Simulation summary

r²SCAN+rVV10 predicts that Cs2Cu2ZrS4 [C222] has a magnitude of the Zr quadrupole coupling constant of 27.0 MHz, a max. NQR freq. (Zr) of 8.11 MHz, an electric field gradient (EFG) Vzz at sulfur nuclei of 6.11 ×10²¹ V/m², a S-site field-gradient asymmetry parameter of 0.62, a magnitude of the S quadrupole coupling constant of 10.3 MHz and a max. NQR freq. (S) of 5.45 MHz.
r²SCAN+rVV10 predicts that triclinic Cs2Cu2Sb2Se5 [P-1, #2] has a number of electrons in occupied 5p states per Sb atom of 2.7, a number of electrons in occupied 4p states per Se atom of 4.8 and a band center ε_4p − E_VBM of occupied Se states of -3.04 eV.
r²SCAN shifted to the HSE06 gap gives monoclinic Hg4SiS6 [Cc, #9] a long-wavelength limit of the optical refractive index n∞ of 2.69, an electronic part of the relative permittivity (εel) of 7.25, an index of refraction n for 589 nm light of 2.88, an optical anisotropy Δn in the long-wavelength limit of 0.055, a Δn at 589 nm of 0.099 and a direct absorption onset at α = 1 μm⁻¹ of 1.36 eV.
r²SCAN+rVV10 gives tetragonal Rb2OsCl4F2 [I4/mmm, #139] a number of electrons in occupied 2p states per F atom of 5.5 and a band center ε_2p − E_VBM of occupied F states of -5.32 eV.
r²SCAN+rVV10 predicts that triclinic C9H10N6O9Zn [P-1, #2] has an electric field gradient (EFG) Vzz at zinc nuclei of 6.15 ×10²¹ V/m², a Zn-site field-gradient asymmetry parameter of 0.19, a magnitude of the Zn quadrupole coupling constant of 18.1 MHz and a max. NQR freq. (Zn) of 5.40 MHz.
r²SCAN+rVV10 predicts that rhombohedral ordered K0.5Li0.5PaS3 [R3, #146] has a mh (∥ ab) of 3.9 m_0 and a c-axis hole effective mass of 2.0 m_0.
r²SCAN+U+rVV10 gives monoclinic CuMn2Br5 [Cm, #8] an electron effective mass along b of 0.46 m_0, a conduction-band effective mass 5° off the bc-plane normal of 0.57 m_0 and an electron effective mass me* at 5° from c of 0.68 m_0.
DFT (r2SCAN) gives orthorhombic titanium monoselenide (TiSe) [Pnma, #62] an elastic modulus c44 of 61.3 GPa, an elastic modulus c55 of 81.9 GPa and an elastic modulus c66 of 107 GPa.
DFT (r2SCAN) predicts that tetragonal V5Ge3 [I4/mcm, #140] has an elastic modulus c11 of 330 GPa, an elastic modulus c12 of 59.5 GPa, an elastic modulus c13 of 51.7 GPa, an elastic modulus c33 of 307 GPa, an elastic modulus c44 of 94.7 GPa and an elastic modulus c66 of 117 GPa.
DFT (r2SCAN) predicts that cubic Fe15Si [Pm-3m, #221] has a site-projected magnetic moment of Si of -0.14 μB.
r²SCAN+rVV10 predicts that C9H18N2O2 [P-1] has a number of electrons in occupied 2p states per C atom of 2.9, a band center ε_2p − E_VBM of occupied C states of -4.16 eV, a number of electrons in occupied 1s states per H atom of 0.7, a band center ε_1s − E_VBM of occupied H states of -4.72 eV, a number of electrons in occupied 2p states per O atom of 4.7 and a band center ε_2p − E_VBM of occupied O states of -2.53 eV.
r²SCAN+rVV10 gives orthorhombic La3AgN [Pnma, #62] an average QTAIM atomic volume of La of 25.4 Å³, an average QTAIM atomic volume of Ag of 36.9 Å³ and an average QTAIM atomic volume of N of 15.7 Å³.
r²SCAN+rVV10 predicts that tetragonal BaCa3Pd [I4mm, #107] has a Drude plasma frequency of 2.38 eV, a root mean square (RMS) electron velocity on the Fermi surface of 3.44 ×10⁵ m/s, a product of resistivity and mean free path of 31.6 ×10⁻¹⁶ Ω m², an ωp,min of 2.07 eV, a maximum plasma frequency of 2.51 eV and a ρλ along the most favorable axis of 28.5 ×10⁻¹⁶ Ω m².
r²SCAN+rVV10 predicts that rhombohedral NaLa2PaS6 [R3, #146] has a closest Pa–S contact distance of 2.64 Å, a closest Na–S contact distance of 2.79 Å and a closest La–S contact distance of 2.84 Å.
r²SCAN+rVV10 gives hexagonal Cs3AgPo [P6_3/m, #176] a computed E_gap of 0.00 eV.
DFT (r2SCAN) predicts that hexagonal Ca3Pd2Ag3 [P-62m, #189] has a ρλ figure of merit along the worst transport axis of 23.8 ×10⁻¹⁶ Ω m².